First-principles data

CuIn₃Se₅ [P1] by the study of doping limits (r2SCAN, against HSE06's band edges) => depth of the n-type pinning level below the bottom of the conduction band -0.23 eV, p-type pinning energy relative to the VBM 0.35 eV
Bi₂TeS₂ [R3m] by r2SCANh => theoretical band gap 1.49 eV
Zn4TeS3 [P-43m] by r2SCAN+rVV10 => modulus of rigidity (G) 32 GPa, Young's modulus (Y) 83 GPa
Ag₂GeS₃ [P2₁/c] by r2SCAN => volumetric mass density 4.79 g/cm^3, ΔE vs. competing phases 11 meV per atom, energy of cohesion 3.37 eV per atom [expt.: Ag2GeS3 (orthorhombic, Cmc21): density = 4.828 g/cm³ (calculated from lattice parameters, X-ray)]
Ta₄C₂N [R3̄m], single bismuth impurity atom by r2SCAN => solution energy of Bi 4.73 eV, E_sol(Bi) at the solubility limit 4.73 eV, misfit volume of Bi 7.2 Å^3
Pb11BeSn4Te16 [P1] by HSEsol => formation energy -0.37 eV per atom
Ti₃InC₂ MAX phase by PBEsol => formation energy -0.83 eV per atom
TaNbW₂B₄ [Pmm2] by r2SCAN => formation energy -0.64 eV per atom
Th₄Si₃S [I4/mmm] by r2SCAN+rVV10 (remark: 92% if the elements aren't told apart) => surface area fraction of the dominant form on the equilibrium crystal shape 64 %
Zr₈Ge₇MoO₃₂ [I4̄] by r2SCAN => volumetric mass density 6.04 g/cm^3, ΔE vs. competing phases 22 meV per atom, energy of cohesion 6.32 eV per atom
La₂Sn₂O₇(110) surface [Fd3̄m] by band alignment in G0W0 (on r2SCAN's bands) => electron affinity χ of the lowest-energy surface from G_0W_0 2.24 eV
Ca₄(CN₂)N₂ [Pnma] by r2SCAN+rVV10 => volumetric mass density 2.73 g/cm^3, ΔE vs. competing phases -13 meV per atom, energy of cohesion 5.03 eV per atom
Na2PdF5 [C2/m] by r2SCAN+rVV10 => magnetization M 0.00 μB/atom
MoAl₃₁Bi₁₆Sb₁₆ [P1] by HSEsol (remark: the magnetic order is undecided) => magnetization M 0.05 μB/atom
Nd₂Au₅Zn₅(100) surface [Pmmm] by r2SCAN => surface energy 1.15 J/m2
Zn₁₇RhW₁₈N₃₆ [C2/m] by r2SCAN => atomic volume 9.9 Å^3/atom